First-principles data

Formula  Case  Functional  Remark  net Bader charge of the tungsten atom in the ground state [e]  Bader atomic charge q(W) in the core-hole final state, hole charge counted [e]
adsorbate-free W(110)  surface W atom (bonded to H and 10 W, and to Si of the adsorbate; level with the adsorbate-free surface's top heavy atom; one of 2 alike) beside reacted SiH3(NiPr2) (split into C6H16NSi (on W) and H (on W)), coverage 0.88 per nm²  r²SCAN on r²SCAN+rVV10 geometries  other products may be lower  0.14  -0.50